Simulation summary

Q: What does PBEsol on r2SCAN geometries give for silicon in an interstitial position (Siᵢ) in titanium (space group P6₃/mmc) (remark: not checked against measurements)?
A: The E_sol(Si) vs. bulk Si is 0.67 eV.

Task: estimate the DD-PBE0 on HSE06 geometries result for a substitutional vanadium impurity at the zinc site in zinc oxide (charge +2, spin 1/2, about Cs symmetry, nucleus: Zn with 4 O at 1.93 to 2.09 Å, 3.31 Å from the atom with the most spin, mean of 2 alike) (remark: the isotropic part lacks core polarization).
Answer: a_iso(⁶⁷Zn) 4.75 MHz and b(⁶⁷Zn) (hyperfine convention A∥ = a + 2b) 0.36 MHz

Task: estimate the rev-vdW-DF2 result for the reaction Co(Cp)* → Co(cyclo[CCHCHCHCH])* + H* on Co/Si-terminated CoSi(100) precovered with 13.7 Si per nm² (periodic surface cell of 1.17 square nanometres) (remark: this method missed its lab check on clean surfaces' barriers; the surface itself rearranges; the layer rearranges into a higher form than its reference, and a lower one may exist).
Answer: forward activation barrier from the adsorbed reactant 1.83 eV

Q: What does transition-state theory on r2SCAN+rVV10 give for the reaction Si-CH3 + HCl → Si-Cl + CH4 of one molecule with one Si-CH3 bond in Si₃₆N₂₂C₂₈H₅₄ model of a-SiCN:H at 39 at% H (at one 1.87 Å bond picked for a low transition state and for a low product, with the attacked Si bonded to 2 N and 2 C, and the leaving C to 3 H and 1 Si at angles of 110°, 111° and 113° to the bond) (remark: not checked against measurements; the glass is a bond-switching model; the highest of 2 saddles; no tunnelling or back reaction)?
A: The decadic logarithm of the kinetic prefactor in s⁻¹ with the zero-point vibrational term at 900 °C is 13.0.

Task: estimate the rev-vdW-DF2 result for the band of the bend of OH bonded to Hf (mixed with the torsion of OH bonded to Hf; the higher in wavenumber of 2 such; one mode per cell) at the reacting site after the step Mo(CO)6 → Mo(CO)5* + CO on hydroxyl-terminated monoclinic HfO₂(1̄11) with 2.3 terminal and 2.3 bridged OH per nm² (slab model with a cell area of 1.3 nm²) (remark: not checked against measurements; the product may have lower forms).
Answer: IR intensity per cell with the field normal to the surface 12 km/mol

Task: estimate the DFT (r2SCAN) result for YAgSn (space group P6₃mc) (crystal structure from r2SCAN).
Answer: mean Fermi velocity v_F 5.54 ×10⁵ m/s

Q: What does r2SCAN molecular dynamics give for one impact of a neutral 50 eV Ar atom on clean (110)-oriented tungsten surface (0° off normal, aimed 0.1 Å from the uppermost W, initial line of flight 0.10 Å from top W and 1.48 Å from W at depth 2.1 Å, T_sub = 0 K, depth w.r.t. the uppermost host atom (+ below, − above)) (remark: one trajectory, not a mean)?
A: The increase in potential energy at t = 0.8 fs is -0.03 eV, the increase in potential energy at t = 5 fs is -0.03 eV, the increase in potential energy at t = 9.2 fs is 0.09 eV, the increase in potential energy at t = 13.4 fs is 0.95 eV, the increase in potential energy at t = 17.7 fs is 11.16 eV and the increase in potential energy at t = 21.8 fs is 41.95 eV.

Task: estimate the hybrid DFT (HSE06) result for interstitial H near the interface of amorphous HfO2 on amorphous Al2O3 (1.4 Å into the amorphous Al2O3 from interface 2, bonded to 1 O at charge +1, bonded to 2 Hf at charge -1) (remark: one site in one model; a metastable level; the H stays a proton, with its electrons on the stack's own atoms; this method missed its lab check; includes rebonding).
Answer: energy of the vertical 0 → +1 charge transition level measured from the valence band edge of amorphous HfO₂ 3.15 eV, Franck-Condon shift in the final state of the 0 → +1 charge transition 1.44 eV and ΔQ between the relaxed geometries of charge states +1 and 0 11.7 amu^½ Å